When [Pb(C2O4)2]²⁻(aq) (distorted pyramidal, with the ion at the apex, singlet, ligand bound by 4 carboxyl O; ligand, in any protonation state: oxalate) is calculated with B3LYP-D4/C-PCM with no outer waters, the highest harmonic wavenumber is 1642 cm-1. We ran B3LYP-D4/C-PCM with no outer waters on [Rh(C2H7NO)(H2O)4]3+ in water (octahedral, singlet, ligand bound by 1 alcohol OH and 1 amine N, protonated at coordinated alcohol O; ligand, in any protonation state: ethanolamine) (remark: a structure keeps a stray imaginary mode) and found that its highest harmonic wavenumber is 3780 cm-1. When aqueous-phase [Au(CH3N5)(OH)2(H2O)]+ (square planar, singlet, ligand bound by 1 ring N, protonated at ring N; ligand, in any protonation state: 5-aminotetrazolate) is calculated with B3LYP-D4/C-PCM with no outer waters, the highest harmonic wavenumber is 3754 cm-1. We ran B3LYP-D4/C-PCM with no outer waters on the [CeO(C2H5NO2)(H2O)5]2+ cation in aqueous media (pentagonal bipyramidal, singlet, ligand bound by 1 carboxyl O, protonated at amine N; ligand, in any protonation state: glycinate) and found that its highest harmonic wavenumber is 3837 cm-1. When [Pb(SO4)(OH)(H2O)]− in water (distorted trigonal pyramidal, singlet, ligand bound by 1 sulfuryl O; ligand, in any protonation state: sulfate) is calculated with B3LYP-D4/C-PCM with no outer waters, the highest harmonic wavenumber is 3792 cm-1. We ran B3LYP-D4/C-PCM with no outer waters on aqueous [Au(C3H2O4)2]⁻ (square planar, singlet, ligand bound by 4 carboxyl O; ligand, in any protonation state: malonate) and found that its highest harmonic wavenumber is 3176 cm-1. We ran B3LYP-D4/C-PCM with no outer waters on aqueous [Ru(H2PO4)3(H2O)3] (octahedral, doublet, ligand bound by 3 phosphoryl O, protonated at phosphoryl O ×6; ligand, in any protonation state: phosphate) and found that its highest harmonic wavenumber is 3784 cm-1. We ran B3LYP-D4/C-PCM with no outer waters on aqueous [Hg(C2H7NO)2]²⁺ (roughly seesaw, singlet, ligand bound by 2 alcohol OH and 2 amine N, protonated at coordinated alcohol O ×2; ligand, in any protonation state: ethanolamine) and found that its highest harmonic wavenumber is 3791 cm-1. When aqueous [Sn(C2O4)(OH)3(H2O)]⁻ (distorted octahedral, singlet, ligand bound by 2 carboxyl O; ligand, in any protonation state: oxalate) is calculated with B3LYP-D4/C-PCM with no outer waters, the highest harmonic wavenumber is 3802 cm-1. We ran B3LYP-D4/C-PCM with no outer waters on [Hf(C5H9NO2)(OH)4(H2O)] dissolved in water (octahedral, singlet, ligand bound by 1 carboxyl O, protonated at amine N; ligand, in any protonation state: L-prolinate) and found that its highest harmonic wavenumber is 3857 cm-1. We ran B3LYP-D4/C-PCM with no outer waters on [Ce(C2H4NO2)3(H2O)3] dissolved in water (tricapped trigonal prismatic, doublet, ligand bound by 3 amine N and 3 carboxyl O; ligand, in any protonation state: glycinate) and found that its highest harmonic wavenumber is 3844 cm-1. When aqueous [RuBr(H2O)5]⁺ (octahedral, singlet) is calculated with B3LYP-D4/C-PCM with no outer waters, the highest harmonic wavenumber is 3806 cm-1.